Simulation summary

Compound; Case; Method; Number of gauche defects in the chains [per cell]; Average number of bonds to the surface [per molecule]; Average C–W bond length (molecule–surface) [angstrom]
bare W(110); ordered monolayer of the alkyne C14H26 (R-C≡CH → RCC* + ½ H2, R = dodecyl), 4.72 molecules per nm², 1 per cell; rev-vdW-DF2; 0; 6; 2.23